First-principles data

## low-density a-InGaZnO4 model with ρ = 5.24 g·cm⁻³, O atom (bonded to 2 Ga and 1 Zn; 2.52 Å from the defect) at an O vacancy holding one H (charge -1; as H on metal; the missing O was bonded to 2 In and 1 Zn; nearest metals In at 1.6 Å, In at 1.8 Å, Zn at 2.2 Å, Zn at 2.6 Å and In at 3.4 Å)
DFT (r2SCAN) results
remark: not checked against measurements; a learned potential made the glass; metals trap two of the electrons, and in HSE06 such forms are almost never as stable as charge +1; without the cell's charged background, about 0.2 eV higher per unit of positive charge; with the core hole its sign may differ
initial-state contribution to the O 1s binding energy shift from the average over O atoms in the defect-free film: -0.01 eV
O 1s binding energy shift in the initial-state approximation, relative to the same atom without the defect: -0.03 eV